Q: What does PBEsol+SOC give for CsSrBrCl₂ in P4mm, #99 (remark: doubtful: it includes the strain energy of another functional's geometry)?
A: The mixing energy relative to CsSrCl₃ and CsSrBr₃ in the Cm structure is -4.838 meV/atom.